Computed values

We ran EAM (force field) on a (100) slab of ordered W₀.₄Mo₀.₆ [#12] (19.4 Å thick layer) and found that its γ_surf is 2.54 J/m^2.
When a (010) slab of TaNbO₅ [#11] (3.8 Å thick layer) is calculated with DFT (PBE) (remark: doubtful: it includes the strain energy of another functional's geometry), the γ_surf is 0.49 J/m^2.
When a (0001) slab of hcp copper [#194] (22.7 Å thick layer) is calculated with DFT (LDA) (remark: doubtful: it includes the strain energy of another functional's geometry), the γ_surf is 1.99 J/m^2. Experiment gives Cu (phase not stated) a mean surface energy of 1.72 J/m² (at the melting point).
When a (101̄0) slab of zirconium monosulfide (ZrS) [#194] (8.7 Å thick layer) is calculated with DFT (r2SCAN), the γ_surf is 1.28 J/m^2.
When a (110) slab of K₂RbCl₃ [#139] (6.3 Å thick layer) is calculated with PET-MAD-S 1.6+D3(BJ) (machine-learned potential), the γ_surf is 0.21 J/m^2.
When a (110) slab of α-iron (11.8 Å thick layer) is calculated with DFT (PBE) (remark: doubtful: it includes the strain energy of another functional's geometry), the γ_surf is 2.46 J/m^2. When Fe (bcc, Im-3m) is measured, the mean surface energy is 2.1 J/m².
When a (100) slab of sodium aurate (NaAuO₂) [#12] (8.9 Å thick layer) is calculated with MACE-MPA-0 (machine-learned potential), the γ_surf is 0.26 J/m^2.
When a (110) slab of TiWSi₄ [#22] (4.1 Å thick layer) is calculated with DFT (PBE), the γ_surf is 1.93 J/m^2.
We ran SevenNet-0 (machine-learned potential) on the (110) surface of beta-Sn [I41/amd] (10.3 Å film) and found that its γ_surf is 0.38 J/m^2. As measured, Sn (I41/amd) has a mean surface energy of 0.685 J/m² (solid-vapour, at the melting point).
When a (110) slab of zinc-blende tantalum monocarbide (10.1 Å thick layer) is calculated with PET-OMat-S (machine-learned potential), the γ_surf is 2.02 J/m^2. Experiment gives TaC (phase not stated) a mean surface energy of 1.29 J/m² (1373 K).
When a (100) slab of CrCS [#31] (5.8 Å thick layer) is calculated with DFT (r2SCAN) (remark: doubtful: it includes the strain energy of another functional's geometry), the γ_surf is 0.21 J/m^2.
When a (010) slab of ordered Cd₀.₆Hg₀.₂Zn₀.₂Te [#8] (6.8 Å thick layer) is calculated with DFT (PBEsol), the γ_surf is 0.27 J/m^2.
We ran PW91 on a (101̄1) slab of Li₂HfN₂ [#164] (10.0 Å thick layer) and found that its γ_surf is 2.27 J/m^2.
When a (101̄0) slab of wurtzite zinc sulphide [#186] (6.6 Å thick layer) is calculated with Stillinger-Weber (force field), the γ_surf is 1.03 J/m^2.
We ran DFT (r2SCAN) on a (100) slab of LaIrSi₃ [#107] (8.6 Å thick layer) (remark: doubtful: it includes the strain energy of another functional's geometry) and found that its γ_surf is 1.32 J/m^2.
We ran DFT (PBEsol) on a (0001) slab of hcp magnesium metal [#194] (5.2 Å thick layer) and found that its γ_surf is 0.68 J/m^2. When Mg (P63/mmc) is measured, the mean surface energy is 0.79 J/m².